Computed values

Within HSE06+D3(BJ), Ag1 As1 Au1 O4 P1 in Pm, No. 6 is found to have a calculated band gap of 0.86 eV. Fe4 Pt1 Rh1 in P2/m, No. 10 was studied in DFT (r2SCAN), where its lattice constant a equals 4.120 Å, its lattice constant b equals 4.119 Å, its lattice constant c equals 5.042 Å, its density equals 11.08 g/cm³, its mean distance to the nearest neighbour equals 2.530 Å and its mean distance from Rh to its 14 nearest neighbours equals 2.752 Å. Cu2 O5 Y2 in C2/m, No. 12 was studied in r2SCAN+rVV10+SOC, where its density of states within about 0.2 eV of the Fermi level equals 0.281 states/eV per atom. Within r2SCAN+rVV10, neutral interstitial Pt (Pt(i)) in Au4 Pt1 in I4/m, No. 87 (30 atoms per supercell) is found to have a density of states within about 0.4 eV of the Fermi level of 0.376 states/eV per atom. A (111)-oriented film of B1 Cr2 Pt6 (approximately 14 Å thick, indexed in the ordered unit cell, with W on the outermost Cr sites) was studied in DFT (PBEsol), where its mean distance to the nearest neighbour equals 2.236 Å, its height between the outermost atoms equals 11.91 Å and its distance from a replaced site to the nearest atom of the rest of the film equals 2.664 Å. Ir4 Mn1 in I4/m, No. 87 was studied in hybrid DFT (HSE06) (remark: not the ground state; doubtful: it includes the strain energy of another functional's geometry), where its formation energy equals -0.15 eV per atom. Within TM, a Bi2 Rh2 Y1(010) slab in Pmmn, No. 59 (thickness t = 7.1 Å) is found to have a density of states within about 0.2 eV of the Fermi level of 0.752 states/eV per atom. The (001) surface of Pd2AuCu2 in C2/m (4.3 Å film) was studied in r2SCAN+SOC, where its work function equals 4.65 eV. Within PET-MAD-S 1.6 (machine-learned potential), Mg1 Pb4 S5 in I4, No. 79 is found to have a volume of 25.2 Å³ per atom. Within HSE06+D3(BJ), Hf3 S2 Se5 Ta1 Te1 in Pm, No. 6 is found to have a density of states within about 0.4 eV of the Fermi level of 0.237 states/eV per atom and an energy of mixing from Hf3TaS2Se6 and Hf3TaS2Te6 in the P2/m structure of 12.65 meV/atom. Within DFT (PBEsol), Se substituting for F in K2TlGaF6 in R-3 (1 in 18) is found to have a net spin moment of the cell of 1 μB and a largest spin moment on one atom of 0.443 μB. Within DFT (LDA), Te substituting for Al (site 1 of 2) in SrAl4O7 in C2/c (1 in 8) is found to have a calculated gap between filled and empty levels of 0.364 eV. Within optB88-vdW, an ordered In0.5Al0.5S(100) slab in C2, No. 5 (thickness t = 10.0 Å) is found to have an electron affinity of 3.31 eV. Au3 Cu1 Sn4 in P-3m1, No. 164 was studied in r2SCAN+SOC, where its density of states within about 0.4 eV of the Fermi level equals 0.340 states/eV per atom. a Te3 Y2(010) slab in Fddd, No. 70 (thickness t = 12.1 Å) was studied in HISS, where its calculated band gap equals 1.78 eV. Within hybrid DFT (HSE06), a Co1 H6 K2 Mg1(11-20) slab in P-3m1, No. 164 (thickness t = 8.6 Å) is found to have a work function of 2.55 eV.